Q: What does r2SCAN give for an interstitial iodine atom (I$_\text{i}$) in orthorhombic iridium monosilicide (IrSi) (space group Pnma) (most stable configuration, I on the site of a displaced Si atom, 6 Ir and 3 Si neighboring I, host Si left off lattice positions)?
A: The ħω_min of the three I normal modes (frozen host) is 20 meV, the second-lowest of the three local vibrational mode energies of I (host atoms fixed) is 23 meV and the highest I vibrational frequency ħω in the rigid-lattice approximation is 24 meV.